Relaxed structures from a DFT study of interstitial Cu at the Te core of the Frank partial of interstitial type in CdTe (F-43m)

They can include metastable forms and reference structures, such as a clean host or a free molecule. Learned potentials proposed many of the starting structures, and made any amorphous part.

The defect in the dipole's cell (Cd312CuTe312, charge +1), relaxed in r2SCAN:
625
Lattice="24.1519 -24.6526 0.0031 23.9229 24.6526 -0.1369 0 0 18.5481" pbc="T T T"
Cd 41.655 2.278 -0.109
Te 33.544 3.316 -0.061
Cd 35.859 5.043 -0.058
Te 19.865 7.143 -0.051
Te 28.041 7.084 -0.079
Cd 22.592 8.014 -0.066
Cd 30.719 8.096 -0.104
Te 22.671 10.864 -0.088
Te 30.76 10.972 -0.119
Cd 25.366 11.786 -0.104
Cd 17.412 12.197 -0.067
Te 27.928 -15.61 -0.034
Cd 30.614 -14.75 -0.034
Te 14.685 -12.533 0.012
Te 30.631 -11.937 -0.027
Te 22.637 -11.825 -0.025
Cd 17.246 -11.257 -0.005
Cd 33.4 -11.335 -0.026
Cd 25.305 -10.849 -0.029
Te 33.359 -8.486 -0.023
Te 17.352 -8.404 0.006
Cd 12.049 -8.193 0.021
Te 25.341 -8.009 -0.024
Cd 36.136 -7.936 -0.01
Cd 19.931 -7.164 -0.012
Cd 28.045 -7.107 -0.025
Te 12.226 -5.357 0.047
Te 36.085 -5.061 0.03
Te 19.954 -4.298 -0.006
Te 28.102 -4.258 -0.019
Cd 30.845 -3.426 -0.013
Cd 22.635 -3.306 -0.014
Te 30.858 -0.541 0.014
Te 22.603 -0.449 -0.019
Cd 17.035 0.34 0.006
Cd 33.587 0.352 -0.009
Cd 25.331 0.459 -0.014
Te 17.017 3.341 0.026
Te 25.306 3.311 -0.041
Cd 28.034 4.227 -0.045
Cd 19.751 4.265 -0.024
Te 11.855 8.564 0.022
Cd 14.694 8.791 -0.021
Te 14.633 11.655 -0.033
Cd 11.821 5.809 0.283
Cd 37.74 1.984 1.076
Cd 40.503 -1.371 2.003
Te 8.058 1.568 1.967
Te 43.124 -2.34 2.105
Cd 45.5 2.394 2.124
Cd 24.124 23.226 2.136
Te 40.239 -5.802 2.185
Cd 42.989 -5.145 2.166
Cd 7.951 -1.217 2.17
Cd 13.538 -0.995 2.223
Te 40.351 1.412 2.203
Cd 5.349 2.409 2.152
Te 12.861 4.113 2.221
Te 37.4 4.514 2.24
Cd 39.961 5.762 2.151
Cd 7.683 6.117 2.249
Te 32.103 7.179 2.214
Cd 26.666 8.011 2.239
Cd 34.56 8.675 2.162
Te 26.722 10.861 2.215
Te 34.686 11.525 2.184
Cd 21.372 11.868 2.232
Cd 29.389 11.875 2.199
Te 21.406 14.703 2.203
Te 29.442 14.731 2.182
Cd 24.096 15.6 2.192
Cd 32.027 15.925 2.178
Cd 16.084 16.037 2.222
Te 24.099 18.432 2.164
Cd 26.748 19.408 2.165
Te 24.213 -23.258 2.259
Te 21.393 -19.444 2.29
Te 29.197 -19.437 2.26
Cd 24.012 -18.42 2.282
Te 16.011 -16.073 2.312
Te 31.923 -15.734 2.275
Te 23.963 -15.595 2.289
Cd 18.607 -14.911 2.296
Cd 26.618 -14.629 2.281
Te 34.687 -12.341 2.319
Te 18.657 -12.075 2.301
Cd 13.288 -11.766 2.332
Te 26.634 -11.801 2.292
Cd 21.267 -10.929 2.294
Cd 29.335 -10.928 2.292
Te 37.426 -9.038 2.303
Te 21.312 -8.079 2.298
Te 29.364 -8.094 2.296
Cd 15.94 -7.537 2.294
Cd 32.116 -7.357 2.293
Cd 23.983 -7.082 2.296
Te 8.191 -5.891 2.292
Cd 10.767 -4.681 2.342
Te 15.997 -4.667 2.269
Te 32.142 -4.49 2.305
Te 24.026 -4.232 2.295
Cd 18.563 -3.394 2.316
Cd 26.736 -3.316 2.3
Te 2.843 -2.408 2.298
Te 18.492 -0.504 2.322
Te 26.747 -0.462 2.298
Cd 29.477 0.434 2.329
Cd 21.206 0.476 2.299
Te 21.167 3.336 2.29
Te 29.437 3.299 2.275
Cd 23.91 4.227 2.281
Cd 32.137 4.275 2.252
Cd 15.647 4.614 2.253
Te 23.959 7.078 2.254
Te 15.84 7.521 2.284
Cd 18.596 8.229 2.266
Te 18.641 11.083 2.252
Cd 13.341 12.753 2.287
Te 13.428 -8.919 2.362
Cd 34.925 -3.815 2.366
Te 10.78 -1.822 2.377
Te 34.894 -0.878 2.353
Cd 10.537 9.491 2.37
Cd 37.073 0.027 4.004
Te 39.056 -2.044 4.33
Cd 44.391 -1.415 4.435
Cd 11.784 5.502 4.411
Cd 25.508 -22.239 4.531
Cd 38.913 -4.828 4.504
Te 6.835 -2.258 4.544
Te 4.011 1.436 4.461
Te 44.295 1.392 4.451
Cd 8.927 2.424 4.479
Te 41.391 5.077 4.479
Te 35.961 7.908 4.48
Cd 30.722 8.1 4.533
Cd 38.491 9.262 4.494
Te 22.678 10.867 4.549
Te 30.76 10.976 4.519
Cd 25.373 11.795 4.534
Cd 33.293 12.31 4.505
Te 25.422 14.64 4.509
Te 17.369 15.001 4.542
Cd 28.083 15.629 4.501
Cd 20.113 15.706 4.521
Te 20.125 18.524 4.486
Te 28.098 18.473 4.476
Cd 22.805 19.413 4.484
Te 22.869 22.241 4.454
Te 25.304 -19.415 4.591
Cd 20.078 -18.524 4.614
Cd 27.933 -18.432 4.584
Te 20.007 -15.711 4.617
Te 27.923 -15.616 4.595
Cd 30.607 -14.757 4.581
Cd 22.635 -14.654 4.61
Te 14.696 -12.545 4.638
Te 30.629 -11.941 4.608
Te 22.634 -11.821 4.617
Cd 17.251 -11.255 4.61
Cd 33.388 -11.301 4.635
Cd 25.303 -10.848 4.612
Te 9.498 -9.493 4.642
Te 33.356 -8.462 4.621
Te 17.348 -8.402 4.596
Te 25.341 -8.007 4.617
Cd 36.138 -7.933 4.627
Cd 19.936 -7.184 4.618
Cd 28.046 -7.105 4.617
Cd 6.782 -5.097 4.593
Te 19.976 -4.317 4.61
Te 28.101 -4.256 4.621
Cd 30.845 -3.428 4.624
Cd 22.653 -3.309 4.612
Cd 4.138 -1.382 4.588
Te 22.633 -0.452 4.601
Cd 33.584 0.354 4.631
Cd 25.356 0.461 4.615
Cd 41.64 2.277 4.553
Te 25.317 3.313 4.599
Te 33.544 3.317 4.575
Te 16.983 3.392 4.579
Cd 28.042 4.231 4.593
Cd 19.75 4.273 4.598
Cd 35.855 5.05 4.577
Te 8.975 5.207 4.579
Te 19.866 7.148 4.588
Te 28.045 7.088 4.557
Cd 22.597 8.017 4.574
Te 11.844 8.333 4.625
Cd 14.651 8.758 4.586
Te 14.599 11.617 4.606
Cd 17.38 12.172 4.566
Cd 12.024 -8.144 4.677
Te 12.13 -5.289 4.738
Te 36.087 -5.057 4.669
Cd 14.686 -3.971 4.666
Te 30.856 -0.541 4.654
Cd 17.158 0.471 4.654
Te 14.62 -1.076 4.785
Te 11.66 1.723 4.844
Cd 11.155 -1.099 4.985
Cd 37.724 1.991 5.681
Cd 40.491 -1.372 6.648
Cd 45.569 2.386 6.747
Te 40.232 -5.805 6.822
Cd 42.981 -5.147 6.806
Te 43.112 -2.342 6.751
Te 7.68 1.444 6.769
Te 40.319 1.409 6.849
Cd 39.953 5.767 6.791
Cd 34.56 8.667 6.802
Te 34.685 11.516 6.821
Cd 29.393 11.883 6.837
Te 21.407 14.699 6.837
Te 29.447 14.741 6.823
Cd 24.098 15.597 6.826
Cd 32.025 15.954 6.818
Te 24.117 18.431 6.796
Cd 26.768 19.41 6.793
Cd 24.152 23.242 6.752
Te 24.294 -23.239 6.876
Te 21.402 -19.452 6.925
Te 29.206 -19.4 6.912
Cd 24.018 -18.425 6.909
Te 31.907 -15.708 6.913
Te 23.97 -15.6 6.924
Cd 18.599 -14.899 6.931
Cd 26.627 -14.637 6.92
Te 34.69 -12.391 6.93
Te 18.644 -12.062 6.936
Te 26.634 -11.807 6.929
Cd 21.26 -10.929 6.936
Cd 29.334 -10.935 6.928
Te 37.42 -9.045 6.939
Te 21.305 -8.078 6.94
Te 29.365 -8.099 6.935
Cd 15.983 -7.654 6.946
Cd 32.114 -7.347 6.942
Cd 23.978 -7.08 6.934
Te 8.166 -5.854 6.941
Te 16.114 -4.792 6.938
Te 32.145 -4.483 6.946
Te 24.019 -4.229 6.937
Cd 18.625 -3.399 6.936
Cd 26.731 -3.314 6.939
Te 2.875 -2.402 6.891
Cd 8.033 -1.338 6.909
Cu 13.143 -1.029 6.874
Te 18.579 -0.507 6.924
Te 26.74 -0.46 6.944
Cd 21.276 0.489 6.925
Cd 5.037 2.447 6.866
Te 21.167 3.346 6.919
Te 29.438 3.298 6.914
Cd 23.911 4.234 6.914
Cd 32.138 4.274 6.891
Te 37.396 4.511 6.874
Cd 7.709 6.156 6.904
Te 23.967 7.083 6.891
Te 32.101 7.177 6.852
Te 15.809 7.503 6.921
Cd 26.674 8.016 6.875
Cd 18.587 8.223 6.904
Cd 10.538 9.423 6.918
Te 26.727 10.867 6.853
Te 18.632 11.075 6.886
Cd 21.367 11.862 6.865
Cd 13.335 12.749 6.929
Cd 16.078 16.033 6.858
Te 16.004 -16.066 6.953
Cd 13.291 -11.791 6.954
Te 13.434 -8.947 6.974
Cd 34.929 -3.805 7.004
Te 34.907 -0.867 6.99
Cd 29.471 0.433 6.968
Cd 15.921 4.569 6.958
Cd 10.712 -4.592 7.08
Te 12.989 4.675 7.051
Te 10.784 -1.767 7.649
Te 12.025 2.074 7.556
Cd 37.068 0.036 8.673
Cd 9.216 2.515 8.809
Te 14.704 -1.034 8.912
Te 39.044 -2.049 8.972
Cd 38.91 -4.834 9.145
Cd 44.413 -1.417 9.064
Te 44.317 1.392 9.061
Te 41.397 5.078 9.109
Te 35.962 7.903 9.119
Cd 38.485 9.27 9.137
Cd 33.29 12.309 9.139
Te 25.416 14.636 9.147
Cd 28.076 15.622 9.142
Te 20.138 18.533 9.118
Te 28.076 18.464 9.123
Cd 22.819 19.421 9.111
Te 22.896 22.248 9.071
Cd 25.455 -22.23 9.237
Te 25.294 -19.407 9.234
Cd 20.083 -18.519 9.243
Cd 27.923 -18.426 9.233
Te 20.004 -15.706 9.248
Te 27.927 -15.611 9.242
Cd 30.615 -14.755 9.248
Cd 22.635 -14.658 9.241
Te 30.63 -11.942 9.249
Cd 25.301 -10.848 9.247
Cd 14.696 -3.931 9.204
Te 6.765 -2.295 9.228
Cd 4.083 -1.403 9.227
Cd 17.197 0.451 9.228
Te 3.942 1.416 9.22
Cd 41.664 2.28 9.164
Te 25.31 3.313 9.236
Te 33.544 3.315 9.214
Cd 28.037 4.23 9.229
Cd 35.858 5.042 9.217
Te 9.075 5.251 9.197
Te 28.043 7.087 9.196
Te 19.869 7.152 9.223
Cd 22.598 8.02 9.208
Cd 30.72 8.098 9.17
Te 22.674 10.869 9.186
Te 30.759 10.975 9.156
Te 14.631 11.65 9.242
Cd 25.37 11.792 9.171
Cd 17.41 12.195 9.208
Te 17.383 15.021 9.177
Cd 20.129 15.717 9.156
Te 14.683 -12.536 9.282
Te 22.633 -11.824 9.252
Cd 17.252 -11.279 9.268
Cd 33.398 -11.338 9.25
Te 9.495 -9.497 9.272
Te 33.357 -8.488 9.251
Te 17.363 -8.427 9.277
Cd 12.046 -8.206 9.304
Te 25.337 -8.008 9.252
Cd 36.134 -7.939 9.264
Cd 19.938 -7.176 9.262
Cd 28.042 -7.106 9.251
Te 12.198 -5.361 9.346
Cd 6.762 -5.127 9.276
Te 36.083 -5.064 9.304
Te 19.971 -4.308 9.271
Te 28.1 -4.257 9.257
Cd 30.843 -3.426 9.262
Cd 22.651 -3.306 9.26
Te 30.854 -0.541 9.292
Te 22.621 -0.448 9.263
Cd 33.582 0.351 9.266
Cd 25.347 0.462 9.264
Te 17.027 3.378 9.3
Cd 19.78 4.278 9.251
Te 11.859 8.536 9.288
Cd 14.693 8.787 9.258
Cd 11.85 5.775 9.528
Cd 37.744 1.982 10.362
Cd 40.498 -1.369 11.276
Te 8.075 1.559 11.273
Cd 42.988 -5.147 11.439
Te 43.119 -2.342 11.375
Cd 13.552 -1.072 11.37
Cd 5.365 2.405 11.441
Cd 45.504 2.394 11.397
Cd 39.962 5.762 11.425
Cd 34.559 8.673 11.436
Te 24.105 18.433 11.436
Cd 26.754 19.41 11.443
Cd 24.143 23.223 11.401
Te 24.217 -23.26 11.534
Te 31.93 -15.753 11.547
Te 40.238 -5.804 11.459
Cd 8.017 -1.227 11.497
Te 40.359 1.414 11.474
Te 12.863 4.102 11.496
Cd 32.137 4.274 11.527
Te 37.401 4.516 11.514
Te 5.059 5.213 11.529
Cd 7.707 6.095 11.531
Te 23.959 7.078 11.529
Te 32.102 7.178 11.489
Cd 26.667 8.012 11.514
Cd 18.597 8.229 11.545
Te 26.724 10.863 11.489
Te 18.642 11.083 11.526
Te 34.684 11.523 11.458
Cd 21.373 11.869 11.507
Cd 29.391 11.879 11.475
Te 21.408 14.704 11.477
Te 29.448 14.736 11.459
Cd 24.099 15.6 11.466
Cd 32.031 15.937 11.463
Cd 16.082 16.034 11.496
Te 21.394 -19.443 11.564
Cd 24.014 -18.421 11.555
Te 16.01 -16.072 11.585
Te 23.962 -15.596 11.563
Cd 18.606 -14.909 11.574
Cd 26.616 -14.63 11.556
Te 34.687 -12.354 11.589
Te 18.653 -12.072 11.587
Cd 13.288 -11.775 11.607
Te 26.632 -11.802 11.566
Cd 21.264 -10.929 11.572
Cd 29.332 -10.929 11.565
Te 37.425 -9.042 11.576
Te 13.426 -8.93 11.639
Te 21.308 -8.079 11.58
Te 29.361 -8.096 11.57
Cd 15.955 -7.588 11.577
Cd 32.113 -7.36 11.567
Cd 23.981 -7.081 11.574
Te 8.208 -5.879 11.576
Te 16.032 -4.724 11.567
Te 32.139 -4.494 11.58
Te 24.024 -4.231 11.577
Cd 34.921 -3.819 11.64
Cd 18.573 -3.395 11.584
Cd 26.734 -3.316 11.577
Te 2.865 -2.406 11.557
Te 34.885 -0.883 11.628
Te 18.493 -0.503 11.585
Te 26.743 -0.462 11.583
Cd 29.473 0.434 11.607
Cd 21.209 0.474 11.575
Te 21.166 3.335 11.571
Te 29.436 3.298 11.551
Cd 23.91 4.227 11.557
Cd 15.64 4.612 11.57
Te 15.841 7.519 11.561
Cd 10.543 9.476 11.637
Cd 13.339 12.75 11.562
Cd 10.775 -4.635 11.673
Te 10.83 -1.79 11.777
Cd 37.066 0.024 13.274
Te 39.053 -2.043 13.604
Cd 44.393 -1.416 13.7
Te 4.009 1.439 13.739
Te 44.296 1.391 13.722
Cd 11.782 5.488 13.694
Te 22.871 22.241 13.712
Cd 25.508 -22.237 13.807
Cd 30.61 -14.761 13.847
Cd 38.913 -4.827 13.777
Te 6.825 -2.259 13.829
Cd 41.643 2.279 13.827
Cd 8.975 2.369 13.802
Te 33.544 3.316 13.849
Te 41.391 5.078 13.753
Te 28.042 7.085 13.832
Te 35.96 7.908 13.754
Cd 22.594 8.013 13.849
Cd 30.72 8.098 13.807
Cd 38.49 9.26 13.769
Te 22.677 10.864 13.824
Te 30.759 10.974 13.793
Cd 25.371 11.793 13.808
Cd 17.379 12.17 13.841
Cd 33.292 12.308 13.78
Te 25.421 14.637 13.783
Te 17.369 15.001 13.815
Cd 28.082 15.627 13.778
Cd 20.113 15.706 13.794
Te 20.125 18.524 13.758
Te 28.098 18.47 13.752
Cd 22.806 19.412 13.755
Te 25.308 -19.413 13.864
Cd 20.077 -18.522 13.887
Cd 27.941 -18.437 13.854
Te 20.006 -15.709 13.894
Te 27.926 -15.619 13.866
Cd 22.634 -14.653 13.883
Te 14.697 -12.547 13.913
Te 30.63 -11.945 13.878
Te 22.632 -11.82 13.893
Cd 33.39 -11.307 13.904
Cd 17.248 -11.248 13.899
Cd 25.302 -10.848 13.887
Te 9.499 -9.498 13.92
Te 33.357 -8.467 13.892
Te 17.343 -8.396 13.903
Te 25.339 -8.008 13.893
Cd 36.138 -7.935 13.9
Cd 19.93 -7.175 13.897
Cd 28.044 -7.106 13.891
Cd 6.781 -5.092 13.875
Te 36.087 -5.059 13.942
Te 19.964 -4.308 13.894
Te 28.099 -4.257 13.898
Cd 14.679 -3.947 13.929
Cd 30.843 -3.43 13.899
Cd 22.643 -3.307 13.892
Cd 4.139 -1.378 13.863
Te 14.584 -1.088 13.927
Te 30.851 -0.544 13.931
Te 22.611 -0.45 13.89
Cd 17.097 0.434 13.912
Cd 33.578 0.351 13.907
Cd 25.338 0.459 13.895
Te 25.311 3.311 13.876
Te 16.97 3.379 13.868
Cd 28.037 4.228 13.868
Cd 19.733 4.265 13.878
Cd 35.855 5.05 13.852
Te 8.978 5.169 13.861
Te 19.864 7.143 13.864
Te 11.843 8.324 13.896
Cd 14.648 8.756 13.864
Te 14.598 11.616 13.881
Cd 12.024 -8.147 13.959
Te 12.137 -5.306 14.038
Te 11.718 1.766 14.205
Cd 11.59 -1.086 14.391
Cd 37.724 1.991 14.946
Cd 40.495 -1.372 15.919
Te 43.116 -2.341 16.02
Cd 45.562 2.386 16.021
Cd 24.136 23.243 16.019
Te 24.286 -23.239 16.147
Te 40.233 -5.804 16.095
Cd 42.982 -5.146 16.078
Te 7.671 1.392 16.054
Te 40.317 1.409 16.12
Cd 5.064 2.448 16.136
Te 37.396 4.509 16.147
Cd 39.951 5.768 16.066
Te 32.1 7.175 16.126
Cd 26.669 8.011 16.15
Cd 34.559 8.666 16.077
Te 26.723 10.861 16.127
Te 34.686 11.514 16.095
Cd 21.367 11.862 16.139
Cd 29.39 11.877 16.112
Te 21.405 14.699 16.111
Te 29.443 14.733 16.097
Cd 24.096 15.596 16.099
Cd 32.019 15.95 16.095
Cd 16.079 16.035 16.131
Te 24.111 18.43 16.069
Cd 26.762 19.409 16.064
Te 21.401 -19.452 16.197
Te 29.209 -19.398 16.186
Cd 24.016 -18.423 16.179
Te 16.004 -16.066 16.228
Te 31.909 -15.703 16.181
Te 23.972 -15.598 16.196
Cd 18.598 -14.896 16.208
Cd 26.63 -14.638 16.19
Te 34.691 -12.389 16.202
Te 18.644 -12.059 16.219
Cd 13.293 -11.793 16.229
Te 26.636 -11.809 16.201
Cd 21.259 -10.925 16.212
Cd 29.336 -10.936 16.198
Te 13.443 -8.951 16.249
Te 37.421 -9.043 16.213
Te 21.302 -8.074 16.217
Te 29.367 -8.1 16.206
Cd 15.964 -7.591 16.237
Cd 32.116 -7.35 16.213
Cd 23.975 -7.078 16.21
Te 8.161 -5.869 16.217
Te 16.067 -4.732 16.245
Te 32.146 -4.485 16.219
Te 24.014 -4.228 16.214
Cd 18.591 -3.377 16.21
Cd 26.726 -3.316 16.215
Te 2.853 -2.404 16.153
Cd 8.082 -1.416 16.203
Te 18.509 -0.495 16.219
Te 26.733 -0.462 16.218
Cd 29.465 0.431 16.243
Cd 21.212 0.479 16.205
Te 21.153 3.34 16.196
Te 29.435 3.296 16.188
Cd 23.897 4.226 16.189
Cd 32.137 4.272 16.164
Cd 7.713 6.162 16.166
Te 23.962 7.077 16.166
Te 15.813 7.507 16.197
Cd 18.588 8.225 16.18
Cd 10.54 9.424 16.187
Te 18.633 11.077 16.16
Cd 13.336 12.751 16.203
Cd 34.93 -3.807 16.276
Te 34.908 -0.869 16.261
Cd 15.908 4.564 16.255
Cd 10.684 -4.541 16.363
Te 12.98 4.736 16.36
Te 10.744 -1.772 16.883
Te 12.024 2.152 16.91
Cd 37.075 0.035 17.935
Cd 9.22 2.535 18.039
Te 39.05 -2.048 18.245
Te 14.495 -0.88 18.243
Cd 44.41 -1.416 18.337
Te 44.31 1.393 18.336
Te 22.893 22.25 18.346
Cd 38.912 -4.832 18.418
Te 41.395 5.076 18.383
Te 35.964 7.904 18.393
Cd 38.486 9.274 18.412
Cd 33.292 12.308 18.412
Te 25.408 14.629 18.421
Cd 28.067 15.614 18.412
Cd 20.13 15.718 18.429
Te 20.136 18.535 18.392
Te 28.061 18.453 18.395
Cd 22.817 19.422 18.385
Cd 25.444 -22.223 18.507
Te 25.289 -19.401 18.506
Cd 20.082 -18.522 18.516
Cd 27.92 -18.425 18.501
Te 20.007 -15.71 18.521
Cd 22.637 -14.659 18.514
Te 9.502 -9.5 18.543
Cd 6.745 -5.129 18.538
Cd 14.642 -3.731 18.476
Te 6.681 -2.307 18.494
Cd 4.023 -1.393 18.502
Te 3.926 1.424 18.482
Te 9.055 5.267 18.476
Te 17.384 15.024 18.451
